- La<sub>2</sub>TaSbO<sub>8</sub> (space group P2): a fit to the RPA's screening (on r²SCAN's bands) inverse screening length 1.41 Å⁻¹
- orthorhombic LaScO<sub>3</sub> (space group Pnma): the RPA on formation and cohesion (on PBEsol's orbitals) RPA formation energy -3.76 eV/atom
- lutetium yttrium phosphide (LuY<sub>2</sub>P<sub>3</sub>) (space group P-3m1): DFT-PBE mean atomic volume 22 Å³/atom
- manganese indium chloride (MnInCl<sub>3</sub>) (space group Pm-3m): r²SCAN+U computed min. direct gap 3.91 eV
- rock-salt NaBr: DFT-r2SCAN bulk modulus 23 GPa [measured: bulk modulus = 19.9 GPa (NaCl structure, 298 K, adiabatic)]
- sodium silver fluoride (NaAg<sub>2</sub>F<sub>6</sub>) (space group C2/c): DFT-r2SCAN mass density 4.86 g/cc, E<sub>hull</sub> (compound itself excluded from the hull) 61 meV per atom, E<sub>coh</sub> per atom 2.99 eV/atom
- lithium iron fluoride (Li<sub>2</sub>FeF<sub>4</sub>) (space group Cmmm): DFT-PBE net magnetization 0.0 μB/atom
- thallium manganese palladium chloride (Tl<sub>2</sub>MnPdCl<sub>6</sub>) (space group P4/mbm): r²SCAN+U net magnetization 0.0 μB/atom